First-principles data

MgIn$_5$ in C2/m; r2SCAN; electronic DOS at the Fermi energy 0.38 per eV per atom
TlNbOCl$_4$ in Pbca; r2SCAN+rVV10; b-axis electron effective mass 1.5 m_0; conduction-band effective mass along c 3.9 m_0; electron effective mass along a 24 m_0